Computed values

At the transition-state theory on rev-vdW-DF2//r2SCAN+rVV10 level, the reaction [C2H3O2]* + Ru(cymene)(chd) → [C2H3O2]Ru(cymene)* + chd (Ru(cymene)(chd) = (1,3-cyclohexadiene)(p-cymene)ruthenium) at a full inhibitor layer of acetic acid (bound by AcOH + OH* → C2H3O2* + H2O; 3.4 per nm²) on amorphous SiO$_{2}$ with 4.1×10¹⁴ OH/cm² (1.45 nm² cell, gas at 10 Pa) (remark: not checked against measurements; from a constrained structure, not a true saddle; one patch of a glass that a learned potential made; the products lie above the transition state; the slab has a lower form; with estimated vibrations) shows an Arrhenius E$_{a}$ of the reaction from the adsorbed state at 250 °C of 2.90 eV, a common logarithm of the forward reaction rate coefficient (per second, from the adsorbed state) at 250 °C of -15.7 and a log10 of the reaction probability at 250 °C of -29.7.